Calculated properties

| compound | system | functional | remark | result |
|---|---|---|---|---|
| reaction Ru(tmm)(CO)3* → Ru(CO)3* + tmm* on Ru(0001) precovered with 10.1 O per nm² | 1.59 nm² cell, tmm: trimethylenemethane | RPBE//rev-vdW-DF2 | the barrier may be far too high, as the path may not begin at the reactant's lowest pose; DFT didn't follow the whole path; the clean surface's value is doubtful; it binds differently on the clean surface | energy of the transition state less that on the clean surface, both relative to the gas 3.20 eV |
| bilayer-stepped 4H-SiC(000-1), otherwise H-saturated | reaction SiHCl3(g) → SiHCl2* + Cl* (dissociative adsorption; SiHCl2 goes to the C atom and Cl to the Si atom) at an atom of a step's edge and a top atom bonded to it (bare Si and bare C), 2.62 nm² supercell | rev-vdW-DF2//r²SCAN+rVV10 | not checked against measurements | adsorption energy before reaction (negative if bound) -0.45 eV; reaction energy (from the separated reactants to the product) -3.21 eV |
| Br in place of one Si atom in the top plane of the Mo/Si-terminated tetragonal MoSi2(110) surface | Br relaxes off the site | RPBE on rescaled rev-vdW-DF2 geometries | the same calculation in rev-vdW-DF2 missed its lab check on pure metals | substitution energy (Br taken from gaseous HBr minus ½ H2, Si returned to solid Si) -0.20 eV; segregation energy (from the like site 4.5 Å deep, negative if this site is favored) -4.87 eV |
| the aqueous cleavage of the Si-Ge bond of Si(GeH3)F2-GeH3 (a cluster model of SiGe) by HF2⁻ | 3 further explicit waters, etchant at 1 mol/L, associative path | r²SCAN-D4/SMD//B3LYP-D4 | this method missed its lab check; in ωB97M-V/SMD it lies below a neighboring minimum, so is no barrier from that side | Gibbs energy of the first transition state relative to the separated reactants (Si-F forms, 25 °C) 19.8 kJ/mol |
| the reaction NbH3Cp2* + H* → NbH3(Cp)* + CpH* on Si-terminated NbSi2(10-12) | - | rev-vdW-DF2 | the saddle is only one stage's, and another may be higher; the barrier may be far too high, as the path may not begin at the reactant's lowest pose; DFT didn't follow the whole path | Nb-C distance in the transition state (breaking bond) 2.31 Å; C-H distance in the transition state (forming bond) 1.57 Å; magnitude of the transition state's imaginary frequency (rigid slab) 1059 cm-1; net Bader charge on the adsorbate in the transition state -1.75 e; zero-point correction to the forward barrier -0.12 eV |
| gas-phase dissociation SnMe(OMe)3 → Sn(OMe)3 + CH3 | - | ωB97M-V//ωB97X-D3(BJ) | not checked against measurements | bond dissociation energy at 0 K 2.90 eV |
| dissociation of adsorbed Ti(NH)F2 into adsorbed Ti(NH)F and F on the N/Ti-terminated TiN(100) surface | - | harmonic transition-state theory on r²SCAN+rVV10//rev-vdW-DF2 | the same calculation in rev-vdW-DF2 missed its lab check on barriers | log10 of the forward rate constant in s⁻¹ (200 °C) -7.0; log10 of the forward rate constant in s⁻¹ (300 °C) -3.6; log10 of the forward rate constant in s⁻¹ (400 °C) -1.2; log10 of the backward rate constant in s⁻¹ (300 °C, per site at unit coverages) 3.3 |
| amorphous 2:1:3 indium-gallium-zinc oxide | In atom (bonded to 6 O; 3.44 Å from the defect) at interstitial H (charge -1; as a hydroxyl; nearest metals Zn at 2.4 Å, Zn at 2.6 Å, In at 2.7 Å, In at 2.7 Å and Zn at 2.8 Å) | HSE06 on r²SCAN geometries | such values missed their lab check, which had only other elements; a learned potential made the glass; it may ionize in a larger cell; metals trap two of the electrons, and in HSE06 such forms are almost never as stable as charge +1; includes a lasting rearrangement of the glass | quadrupole coupling C_Q of ¹¹⁵In 144 MHz |
| HfO2 (amorphous, 6.7 surface OH per nm²) | O atom (bonded to O and 2 Hf of the surface) of adsorbed atomic O, adsorbate coverage of 0.84 per nm² | r²SCAN ΔSCF on r²SCAN+rVV10 geometries | not checked against measurements; one small patch, and a learned potential made the glass; a bond of the surface opens; less sure, as electrons probably drifted into a level that the hole pulls down | core-level O 1s binding-energy shift (relative to O bonded to 2 H in gaseous H2O) -3.45 eV; final-state (screening) part of the O 1s shift (relative to O bonded to 2 H in gaseous H2O) -4.02 eV |
| N-doped SiGe (F-43m, 8.7×10²⁰ cm⁻³, 3.7% of Ge sites substituted) | neutral dopants periodically arranged in the ordered alloy, cell fixed to the undoped r2SCAN one, site point group 3m, spin-orbit interaction omitted | r2SCAN | not checked against measurements; another form is close in energy, and other methods may prefer it | shift on doping of the lowest level into which the conduction band edge splits (majority spin) -0.137 eV; spectral weight of the lowest level into which the conduction band edge splits (majority spin) 53 %; shift on doping of the second-lowest level into which the conduction band edge splits (majority spin) 0.206 eV; spectral weight of the second-lowest level into which the conduction band edge splits (majority spin) 32 % |
| HBr on Al-terminated Al3Ti(110) | - | r²SCAN+rVV10//rev-vdW-DF2 | the same calculation in rev-vdW-DF2 missed its lab check | adsorption energy (negative if bound) -0.26 eV |
| reaction BC* → B* + C* on Al/Rh-terminated RhAl(110) | - | rev-vdW-DF2 | - | B-C distance in the transition state (breaking bond) 2.29 Å; magnitude of the transition state's imaginary frequency (rigid slab) 227 cm-1; net Bader charge on the adsorbate in the transition state -1.55 e; zero-point correction to the forward barrier -0.06 eV |